DFT results

compound; symmetry; functional; remark; highest-frequency Γ mode without LO–TO splitting [cm^-1]
BaSrTa2O6; Fm-3m; DFT (PBEsol); without LO-TO splitting; 766